Simulation summary

a-InGaZnO4 at a low density of 5.53 g/cm³, O atom (bonded to 1 In, 1 Ga and 2 Zn; 3.47 Å from the defect) at interstitial H (charge +1; as a hydroxyl; nearest metals Ga at 2.3 Å, Zn at 2.6 Å, Zn at 2.7 Å, Ga at 2.9 Å and In at 3.1 Å) | r2SCAN (remark: such values missed their lab check; a learned potential made the glass) | quadrupole coupling C_Q of ¹⁷O 3.49 MHz | field-gradient asymmetry η 0.42
dissociative attachment of a free electron to SiCl(OH) (gas phase, products Si(OH)⁻ and Cl) | r2SCAN-D4//ωB97X-D3(BJ) (remark: not checked against measurements) | thermochemical threshold energy at 0 K 4.04 eV